Within LDA, N substituting for O (next to 1 Cd and 3 Ga) in Cd2InGa3O8 (R-3m) (1 in 16) (remark: doubtful: it includes the strain energy of another functional's geometry) is found to have a substitution energy of 4.78 eV.